Simulation summary

Q: What does LAK with a full core hole on r2SCAN geometries give for an O atom (neighbours Ga at 1.92 Å (which has 4 O), Ga at 1.94 Å (4 O), Zn at 2.00 Å (3 O), Zn at 2.34 Å (4 O); 2.68 Å from the defect) at an O vacancy (charge 0; the missing O was bonded to 2 In and 2 Zn; nearest metals In at 1.7 Å, Zn at 1.9 Å, In at 2.1 Å, Zn at 2.1 Å and Ga at 3.4 Å) in low-density amorphous InGaZnO4 (5.24 g/cm³) (broadening of 1 eV, energy axis shifted so the ZnO peak matches experiment) (remark: such values missed their lab check; a learned potential made the glass)?
A: The photon energy at which the O K-edge absorption cross section first reaches 0.25 Mb is 532.26 eV, the spectral centroid Ec of the oxygen K-edge absorption in the range 528 to 548 eV is 538.76 eV, the E_peak (O K-edge XAS, peak 1 of 2) is 533.9 eV and the hν at the 2nd of 2 O K-edge absorption maxima is 542.0 eV.

Q: What does r2SCAN+rVV10 give for P42/nmc-phase ZrO2 whose cation sites are 6.25% Ca and whose O sites are 3.12% vacant, the vacancies compensating the dopant (lattice-matched to the polar phase's (111) plane under -2% biaxial strain, own minimum-energy orientation, cation disorder from a single Zr30Ca2O62 SQS) (remark: the tetragonal cell is distorted, and is tetragonal only on average)?
A: The Ca effective coordination number is 6.9, the mean bond distance of Ca to its bonded neighbours is 2.351 Å, the Zr effective coordination number is 6.8, the mean bond distance of Zr to its bonded neighbours is 2.148 Å, the O effective coordination number is 3.5 and the mean bond distance of O to its bonded neighbours is 2.157 Å.